First-principles data

[r2SCAN+rVV10] a-Si20.5K11.4P6.1O62 (remark: a learned potential made the glass): ε∞ = 2.17, static dielectric constant = 5.60
[r2SCAN+rVV10] a-In17.1Ga10.6Ge10.2O62 (remark: a learned potential made the glass): ε∞ = 3.77, static dielectric constant = 12.1
[r2SCAN+rVV10] a-BCN:H (37 at.% B, 27 at.% C, 31 at.% N and 5 at.% H, 2.925 g/cm3) (remark: a learned potential made the glass; the glass is under strong stress): ε∞ = 6.31, static dielectric constant = 9.76
[r2SCAN+rVV10] a-Si24.1Al17.5O26.3N32.1 (remark: a learned potential made the glass): ε∞ = 3.39, static dielectric constant = 7.98